Calculations on Tl2PtS3 (P21/m, No. 11) with DFT-r2SCAN yield a mass density of 8.20 g/cc, an E_compound − E_competing phases of 37 meV/atom and a cohesive energy (E_coh) of 3.53 eV per atom.

Calculations on Fe3Ir2 (I4/mmm, No. 139) with DFT-r2SCAN yield a mass density of 13.85 g/cc, a cohesive energy (E_coh) of 5.80 eV per atom and an electronic density of states at the Fermi level N(EF) of 0.662 per eV per atom.